Simulation summary

Calculations on In4 Pd3 Pt1 (Pm, no. 6) with PET-MAD-S 1.6 (machine-learned potential) yield a polycrystalline shear modulus in the Voigt-Reuss-Hill approximation of 34.64 GPa, a Young's modulus (Voigt–Reuss–Hill average) of 93.78 GPa, a Poisson's ratio (Hill) of 0.354, a longitudinal sound speed in the polycrystalline material of 3.719 km s⁻¹, a shear sound speed (polycrystalline) of 1.769 km s⁻¹ and a Debye temperature from elastic constants of 225.0 K. With PET-MAD-S 1.6 (machine-learned potential), we obtain for ordered In0.25Ga0.75Sb0.5As0.5 (R3m, no. 160) a polycrystalline shear modulus in the Voigt-Reuss-Hill approximation of 30.62 GPa, a Young's modulus (Voigt–Reuss–Hill average) of 77.24 GPa, an elastic constant C11 of 99.20 GPa, an elastic constant C12 of 33.23 GPa, an elastic constant C13 of 27.70 GPa and an elastic constant C33 of 110.0 GPa. Calculations on Mo1 Se2 Te2 V1 (P-6m2, no. 187) with r2SCAN+rVV10 yield a polycrystalline shear modulus in the Voigt-Reuss-Hill approximation of 25.37 GPa, a Young's modulus (Voigt–Reuss–Hill average) of 63.05 GPa, an elastic constant C11 of 126.7 GPa, an elastic constant C12 of 43.33 GPa, an elastic constant C13 of 10.43 GPa and an elastic constant C33 of 45.15 GPa. With PET-MAD-S 1.6 (machine-learned potential), we obtain for Cu1 P2 Te2 Tl3 (P-4m2, no. 115) a polycrystalline shear modulus in the Voigt-Reuss-Hill approximation of 19.68 GPa, a Young's modulus (Voigt–Reuss–Hill average) of 52.13 GPa, an elastic constant C11 of 80.51 GPa, an elastic constant C12 of 25.79 GPa, an elastic constant C13 of 42.21 GPa and an elastic constant C33 of 64.79 GPa. Calculations on lithium hexafluorotitanate (P-31m, no. 162) with PBEsol yield a polycrystalline shear modulus in the Voigt-Reuss-Hill approximation of 39.24 GPa, a Young's modulus (Voigt–Reuss–Hill average) of 97.04 GPa, an elastic constant C11 of 104.0 GPa, an elastic constant C12 of 30.48 GPa and an elastic constant C13 of 40.00 GPa. With PET-MAD-S 1.6 (machine-learned potential), we obtain for Si1 Sr1 Zn3 (I4mm, no. 107) a polycrystalline shear modulus in the Voigt-Reuss-Hill approximation of 41.41 GPa, a Young's modulus (Voigt–Reuss–Hill average) of 101.8 GPa, an elastic constant C11 of 117.5 GPa, an elastic constant C12 of 22.96 GPa, an elastic constant C13 of 45.98 GPa and an elastic constant C33 of 99.23 GPa. With PBEsol, we obtain for ordered Sc0.4Ga0.2Al0.4N (R3m, no. 160) a polycrystalline shear modulus in the Voigt-Reuss-Hill approximation of 153.3 GPa, a Young's modulus (Voigt–Reuss–Hill average) of 376.6 GPa, an elastic constant C11 of 467.8 GPa, an elastic constant C12 of 131.0 GPa and an elastic constant C13 of 91.20 GPa. With PET-MAD-S 1.6 (machine-learned potential), we obtain for K2HfWO6 (Fm-3m) a polycrystalline shear modulus in the Voigt-Reuss-Hill approximation of 107.4 GPa, a Young's modulus (Voigt–Reuss–Hill average) of 266.6 GPa, an elastic constant C11 of 368.8 GPa, an elastic constant C12 of 72.53 GPa, an elastic constant C44 of 86.46 GPa and a Poisson's ratio (Hill) of 0.241.